Simulation summary

At the rev-vdW-DF2//r2SCAN+rVV10 level, the etch step *NiCl + *Cl → NiCl2(g) (the Ni is an adatom, and takes Cl from the terrace) on Ni(111) bearing 1.2 terrace Cl per nm² (lateral cell area of 0.83 nm²) (remark: not checked against measurements; the open-shell product is less sure) shows a ΔE_rxn (to separated products) of 2.96 eV and an E_des(product) of 3.11 eV.
According to r2SCAN+rVV10//rev-vdW-DF2, CH₂OH* dissociation to CH₂* + OH* on Ni₂Al₃(101̄1)-Al (remark: not checked against measurements) has an energy of reaction with all species adsorbed separately of -1.81 eV.
According to RPBE//rev-vdW-DF2, CCHCHC(a) → CHCHC(a) + C(a) on the rhodium (100) surface (remark: not checked against measurements) has an energy of reaction with all species adsorbed separately of 0.13 eV.
According to rev-vdW-DF2, CHOH* dissociating to COH* + H* on Al/Cu-terminated θ-CuAl₂(101) (remark: not checked against measurements) has an energy of reaction with all species adsorbed separately of 0.46 eV.
At the optB88-vdW//rev-vdW-DF2 level, the reaction CNH* → NH* + C* on Al/Cu-terminated η2-CuAl(001) (axes b < c < a) (remark: not checked against measurements) shows an energy of reaction with all species adsorbed separately of -0.36 eV.
According to RPBE//r2SCAN+rVV10, the etch step *Al + *NH2 + HBr(g) → *Al-Br + NH3(g) (HBr turning NH2 into NH3; once the site has reacted with 1 HBr) on AlN(101̄0) with each surface Al terminated by one F and each surface N by one H (periodic slab with a lateral area of 0.93 nm²) (remark: not checked against measurements; other bonds change too; the reference surface relaxed to a lower form) has an energy of the separated products relative to the separated reactants for the best site found of 0.56 eV.
At the RPBE//rev-vdW-DF2 level, the surface reaction N₂H₄(ads) → 2 NH₂(ads) on Ir(211) with NH preadsorbed at a coverage of 9.1 nm⁻² (simulation cell of 1.09 nm² in the surface plane) (remark: not checked against measurements; the layer rearranges into a higher form than its reference, and a lower one may exist) shows an energy of reaction with all species adsorbed separately of -0.82 eV.
According to rev-vdW-DF2, the elementary step SiClF₃* + * → SiClF₂* + F* on Mo₅Si₃(110) with Si termination (remark: not checked against measurements) has an energy of reaction with all species adsorbed separately of -0.54 eV.
At the optB88-vdW//rev-vdW-DF2 level, CH₃OH* dissociation to CH₃O* + H* on (CH₃)₃CN/Mo(110) with 2.9 (CH₃)₃CN species/nm² (simulation cell of 1.75 nm² in the surface plane) (remark: not checked against measurements) shows an energy of reaction with all species adsorbed separately of -1.64 eV.
According to RPBE//r2SCAN+rVV10, the etch step (*Si)Ge(OH)3 + H2O(g) → *SiH + Ge(OH)4(g) (H2O breaking the last Ge-Si back bond; once the site has reacted with 2 H2O) on (2×1)-reconstructed Si₀.₅Ge₀.₅(100) surface with each dimer atom terminated by one hydrogen atom (four-coordinate Ge site, Ge-O = 1.78/1.79/1.80 Å and Ge-Si = 2.39 Å in the initial state, 2.39 Å bond dissociates, 1.22 nm² periodic cell) (remark: not checked against measurements; may include the relief of strain in an etched pit; one random arrangement of the alloy) has an energy of the separated products relative to the separated reactants of -0.67 eV, an energy change on forming the adsorbed products from the separated reactants of -0.35 eV and an E_des of the gaseous product of -0.32 eV.
At the r2SCAN+rVV10//rev-vdW-DF2 level, the decomposition of NH₃* to NH₂* + H* over silicon-terminated TaSi₂(101̄2) with preadsorbed nitrogen (7.9 atoms/nm²) (simulation cell of 1.53 nm² in the surface plane) (remark: not checked against measurements; the surface itself rearranges; the search may have missed a lower arrangement of the layer; may include a further rebuilding of the surface) shows an energy of reaction with all species adsorbed separately of -1.16 eV.
At the rev-vdW-DF2 level, the reaction CH2CNH* → CH2CN* + H* on Ni/Si-terminated NiSi(010) (axes b < a < c) (remark: not checked against measurements) shows an energy of reaction with all species adsorbed separately of 0.36 eV.
At the RPBE//rev-vdW-DF2 level, H elimination from adsorbed SiH₄ to adsorbed SiH₃ on Si-terminated CoSi₂(111) carrying 2.7 Cp/nm² (simulation cell of 1.49 nm² in the surface plane) (remark: not checked against measurements; the search may have missed a lower arrangement of the layer) shows an energy of reaction with all species adsorbed separately of -0.44 eV.
According to rev-vdW-DF2, the step NO* → N* + O* on HfSi(210) (Si termination, axes b < c < a) (remark: not checked against measurements) has an energy of reaction with all species adsorbed separately of -3.13 eV.
According to r2SCAN+rVV10//rev-vdW-DF2, the reaction Al(N(CH3)2)3F* → Al(N(CH3)2)2F* + N(CH3)2* on Al-terminated D023-ZrAl3(110) (remark: this method puts whole depositions too far uphill) has an energy of reaction with all species adsorbed separately of -1.33 eV.
According to RPBE//rev-vdW-DF2, the reaction Al(C2H5)2(EtCp)* → Al(C2H5)2* + (EtCp)* on Al-terminated NiAl(100) (remark: this method puts whole depositions too far uphill; an adsorbate's ring lies on the surface, and has nearly left its metal) has an energy of reaction with all species adsorbed separately of -1.01 eV.
According to RPBE//r2SCAN+rVV10, the reaction CH3(g) + H* → CH4(g) (abstraction by a radical) at a surface N adatom on H-covered InN(0001)-2×2 with N adatoms (1.30 nm² cell) (remark: not checked against measurements) has an overall reaction energy, from separated reactants to separated products of -0.10 eV, a pre-desorption reaction energy, from separated reactants to adsorbed products of -0.10 eV and an energy required to desorb the gaseous product of -0.01 eV.
At the rev-vdW-DF2 level, the fragmentation of surface-bound SiH₃SiH₂ into surface-bound SiH₃ and SiH₂ on silicon-terminated Mo₃Si(110) with 14.8 predeposited silicon atoms per square nanometer (simulation cell of 1.35 nm² in the surface plane) (remark: not checked against measurements; the surface itself rearranges; an adsorbed state may be short-lived; the layer has a lower arrangement that the search missed) shows an energy of reaction with all species adsorbed separately of -0.52 eV.
According to optB88-vdW//rev-vdW-DF2, the reaction Ir(PF3)* → Ir* + PF3* on Si-terminated IrSi(011) (axes b < a < c) precovered with 10.2 P per nm² (simulation cell of 1.57 nm² in the surface plane) (remark: this method puts whole depositions too far uphill; the surface itself rearranges; the layer rearranges into a higher form than its reference, and a lower one may exist; an adsorbed state may be short-lived) has an energy of reaction with all species adsorbed separately of 1.17 eV.
According to r2SCAN+rVV10//rev-vdW-DF2, the decomposition of SiBr₃N(CH₃)₂* into SiBr₂N(CH₃)₂* and Br* over Si/Ti-terminated TiSi₂(131) in the C54 phase (lattice constants ordered a < b < c) (remark: not checked against measurements; a bond is so stretched that an adsorbate may be little more than its pieces) has an energy of reaction with all species adsorbed separately of -2.32 eV.
According to RPBE//rev-vdW-DF2, the reaction Ru(C6H6)(chd)* → Ru(cyclo[CH2CHCHCHCHCH])(C6H6)* + H* on Al/Ru-terminated RuAl(110) (chd: 1,3-cyclohexadiene) (remark: this method puts whole depositions too far uphill; an adsorbate's ring lies on the surface, and has nearly left its metal) has an energy of reaction with all species adsorbed separately of -0.72 eV.
According to r2SCAN+rVV10//rev-vdW-DF2, the reaction AlH(CH3)2* → Al(CH3)2* + H* on Al/Sc-terminated Al3Sc(111) precovered with 8.6 CH3 per nm² (1.16 nm² cell) (remark: this method puts whole depositions too far uphill) has an energy of reaction with all species adsorbed separately of -0.04 eV.
At the rev-vdW-DF2//r2SCAN+rVV10 level, the etch step (*Si)3SiH + OH(g) → (*Si)3Si• + H2O(g) (OH• taking H) on Si(111) with a single hydrogen atom chemisorbed on each first-layer silicon atom (periodic slab with a lateral area of 1.15 nm²) (remark: not checked against measurements) shows an energy of the separated products relative to the separated reactants of -1.92 eV, an energy change on forming the adsorbed products from the separated reactants of -2.07 eV and an E_des of the gaseous product of 0.15 eV.
At the r2SCAN+rVV10 level, the reaction Ti-O + NH3 → Ti-NH2 + H-O of one molecule with one Ti-O bond in amorphous SrTiO3 (at one 1.92 Å bond picked as typical, with the attacked Ti bonded to 5 O, and the leaving O to 3 Ti and 2 Sr at angles of 84°, 92°, 102° and 114° to the bond) (remark: this method missed its lab check on reaction energies; a learned potential made the glass; other bonds change too; the search is unsure in glasses with a metal; the attacked bond doesn't fully break) shows an energy of the product minus that of the free molecule plus the empty glass of 1.16 eV.
According to optB88-vdW//rev-vdW-DF2, CH₃C(C)NH(a) → CH₃CNH(a) + C(a) on the platinum (111) surface (remark: not checked against measurements) has an energy of reaction with all species adsorbed separately of -0.10 eV.
At the RPBE//rev-vdW-DF2 level, SiH₃CH₃* → SiH₂CH₃* + H* on the Si-terminated tetragonal WSi₂(112) surface with 4.8 CH₃/nm² preadsorbed (simulation cell of 1.24 nm² in the surface plane) (remark: not checked against measurements; the surface itself rearranges) shows an energy of reaction with all species adsorbed separately of 0.51 eV.
At the HSE06-D3(BJ)//r2SCAN+rVV10 level, the reaction N-Al(NH2)(OiPr)* + NH3 → N-Al(NH2)2* + iPrOH (co-reactant's ligand exchange; following N-H* + AlMe2(OiPr) → N-AlMe(OiPr)* + CH4 and then N-AlMe(OiPr)* + NH3 → N-Al(NH2)(OiPr)* + CH4; the grafted Al is bonded to one N and two NH2 of the surface) on β-Si₃N₄(0001) with respective NH₂ and NH surface densities of 6.0 and 6.0 nm⁻² (periodic cell with a 1.50 nm² cross section) (remark: not checked against measurements) shows an energy of the separated products relative to the separated reactants of 0.93 eV, a reaction energy ΔE at the best site sampled, with reactants and products at infinite separation of 0.76 eV, a pre-desorption reaction energy E_rxn (vs. separated reactants) of 0.16 eV and a ΔE_des (gaseous product) of 0.77 eV.
According to rev-vdW-DF2, the reaction Co(tmeda)* → Co(CH3N(CH2)CH2CH2N(CH3)CH3)* + H* on Al/Co-terminated CoAl(110) precovered with 5.5 AlCl per nm² (0.91 nm² cell, tmeda: tetramethylethylenediamine) (remark: this method puts whole depositions too far uphill; an adsorbed state may be short-lived) has an energy of reaction with all species adsorbed separately of -0.07 eV.
According to RPBE//r2SCAN+rVV10, the etch step *NH2 + *NH → *N + NH3(g) (NH3 forming from NH2 and a neighbouring NH; once the site has reacted with 3 HCl) on TiN(100) at zero adsorbate coverage (lateral cell area of 1.16 nm²) (remark: not checked against measurements; its electronic state is in doubt; the initial surface may have a lower form; the reference surface relaxed to a lower form) has a ΔE_rxn (to adsorbed products) of -1.18 eV.
At the RPBE//r2SCAN+rVV10 level, the ligand transfer F* + SiCl4 → Cl* + SiFCl3, which hands Cl to a top Ga atom (originally bonded to 5 F; already with 1 Cl in place of as many F) on GaF3(01-12) at its fivefold site (2.01 nm² cell) (remark: not checked against measurements; other bonds change too) shows an energy of the adsorbed product state with respect to the separated reactants of 0.31 eV.
At the PBE0-D3(BJ) on r2SCAN+rVV10 geometries level, the reaction Al-O + HF → Al-F + H-O of one molecule with one Al-O bond in MgAl₂O₄ in non-crystalline form (at a representative 1.77 Å Al–O bond, attacked Al coordinated by 4 O, leaving O by 1 Al and 3 Mg at 104°, 115° and 128° to the bond) (remark: the same calculation in r2SCAN+rVV10 missed its lab check on reaction energies; a learned potential made the glass; other bonds change too; the search is unsure in glasses with a metal; the molecule falls apart with no barrier; the attacked bond doesn't fully break) shows an energy of the product minus that of the free molecule plus the empty glass of -0.31 eV.
At the PBE0-D3(BJ) on r2SCAN+rVV10 geometries level, the reaction Si-C + HCl → Si-Cl + H-C of one molecule with one Si-C bond in SiOCN glass (H atomic fraction 11%, model stoichiometry Si₄₀O₄₀N₁₈C₁₀H₁₄) (minimum over the sampled bonds of this type) (remark: the same calculation in r2SCAN+rVV10 missed its lab check on reaction energies; the glass is a bond-switching model) shows an energy of the product minus that of the free molecule plus the empty glass of -2.92 eV.